Formula	Symmetry	System	Functional	Result
Sr2LuBiO6	C2/m	+1.6% biaxial strain in the (010) plane	hybrid DFT (HSE06)	length of lattice vector a 10.34 Å; lattice parameter b 5.852 Å; lattice parameter c 6.023 Å; mass density 7.304 g/cc; mean nearest-neighbour distance 2.198 Å; minimum distance from Lu to its nearest neighbors 2.202 Å
Ca2ZnNSb	P21/m	+0.5% biaxial strain in the (100) plane	hybrid DFT (HSE06)	length of lattice vector a 6.936 Å; lattice parameter b 4.046 Å; lattice parameter c 8.331 Å; mass density 4.205 g/cc; mean nearest-neighbour distance 2.251 Å; minimum distance from Sb to its nearest neighbors 2.577 Å